Computed values

| formula | symmetry | case | method | electronic density of states near the Fermi level (within about 0.2 eV) [states/eV per atom] | elastic strain energy [meV atom⁻¹] | average in-plane stress (tensile positive) [GPa] |
|---|---|---|---|---|---|---|
| NbPt3 | Pmmn, orthorhombic | -1% biaxial strain in the (001) plane | DFT-PBEsol | 0.604 | 4.915 | -5.004 |